Formula; Space group; Theory; Result
MnAu14Al; P4/mmm; DFT-r2SCAN; "mean Bader charge on manganese atoms 1.10 e; mean Bader charge on gold atoms -0.20 e; mean Bader charge on aluminum atoms 1.75 e"
NdAgPb; P6_3mc; DFT-r2SCAN; "mean Bader charge on neodymium atoms 1.48 e; mean Bader charge on silver atoms -0.63 e; mean Bader charge on lead atoms -0.85 e"
LaRhAu2; C2/c; DFT-r2SCAN; "mean Bader charge on lanthanum atoms 1.61 e; mean Bader charge on rhodium atoms -0.53 e; mean Bader charge on gold atoms -0.54 e"
Ta3Mo2Fe; P4/mmm; DFT-r2SCAN; "mean Bader charge on tantalum atoms 0.65 e; mean Bader charge on molybdenum atoms -0.59 e; mean Bader charge on iron atoms -0.76 e"
MnF5; P2_1; r2SCAN+U+rVV10; "mean Bader charge on manganese atoms 2.35 e; mean Bader charge on fluorine atoms -0.47 e"
HfTi3C2As2; P3m1; DFT-r2SCAN; "mean Bader charge on hafnium atoms 1.79 e; mean Bader charge on titanium atoms 1.61 e; mean Bader charge on carbon atoms -2.06 e; mean Bader charge on arsenic atoms -1.25 e"
Hf2RhAu; C2/m; DFT-r2SCAN; "mean Bader charge on hafnium atoms 1.71 e; mean Bader charge on rhodium atoms -1.81 e; mean Bader charge on gold atoms -1.60 e"
CdZn7Se8; F-43m; DFT-r2SCAN; "mean Bader charge on cadmium atoms 0.79 e; mean Bader charge on zinc atoms 0.84 e; mean Bader charge on selenium atoms -0.83 e"
C14H14MnN10; P-1; r2SCAN+rVV10; "mean Bader charge on manganese atoms 1.53 e; mean Bader charge on carbon atoms 0.24 e; mean Bader charge on nitrogen atoms -0.60 e; mean Bader charge on hydrogen atoms 0.08 e"
Hf15SiO32; P1; DFT-r2SCAN; "mean Bader charge on hafnium atoms 2.74 e; mean Bader charge on silicon atoms 3.30 e; mean Bader charge on oxygen atoms -1.39 e"
MgHfPd2Ga2; P-3m1; DFT-r2SCAN; "mean Bader charge on magnesium atoms 1.61 e; mean Bader charge on hafnium atoms 1.58 e; mean Bader charge on palladium atoms -1.36 e; mean Bader charge on gallium atoms -0.24 e"
Bi4HgS7; Cm; r2SCAN+rVV10; "mean Bader charge on bismuth atoms 1.37 e; mean Bader charge on mercury atoms 0.60 e; mean Bader charge on sulfur atoms -0.87 e"
Sr2Pt4AlSi3; P-4m2; DFT-r2SCAN; "mean Bader charge on strontium atoms 1.40 e; mean Bader charge on platinum atoms -1.70 e; mean Bader charge on aluminum atoms 1.89 e; mean Bader charge on silicon atoms 0.70 e"
Sr4CaGe3; I4/mcm; DFT-r2SCAN; "mean Bader charge on strontium atoms 1.27 e; mean Bader charge on calcium atoms 1.30 e; mean Bader charge on germanium atoms -2.13 e"
Tl3BiSe4; R-3m; r2SCAN+rVV10; "mean Bader charge on thallium atoms 0.64 e; mean Bader charge on bismuth atoms 1.13 e; mean Bader charge on selenium atoms -0.76 e"
NaCa2TcH6; Fm-3m; DFT-r2SCAN; "mean Bader charge on sodium atoms 0.80 e; mean Bader charge on calcium atoms 1.47 e; mean Bader charge on technetium atoms 0.10 e; mean Bader charge on hydrogen atoms -0.64 e"